{"formula": "CdHg5Te6", "sg": "P3m1", "case": "-0.8% uniaxial strain along [0001]", "xc": "LDA", "ΔE vs. the undeformed cell [meV atom⁻¹]": 0.349, "axial stress under uniaxial loading (tensile positive) [GPa]": -0.413}
{"formula": "ZnIn2Se4", "sg": "R3m", "xc": "SevenNet-l3i5+D3(BJ) (machine-learned potential)", "frequency of the lowest Γ-point optical mode (negative values denote imaginary frequencies) [1/cm]": 18.64}